## CFCOH adsorbate on Ru(0001)
rev-vdW-DF2 results
zero-point energy change on adsorption: 0.07 eV
net Bader charge on the adsorbate: -0.50 e
work function change on adsorption (one adsorbate per 1.02 nm²): 0.08 eV
highest harmonic wavenumber of the adsorbate: 3574 cm-1

## HF adsorbed on Mo(111)
rev-vdW-DF2 results
zero-point energy change on adsorption: 0.01 eV
net Bader charge on the adsorbate: -0.17 e
work function change on adsorption (one adsorbate per 1.2 nm²): 0.11 eV
highest harmonic wavenumber of the adsorbate: 2787 cm-1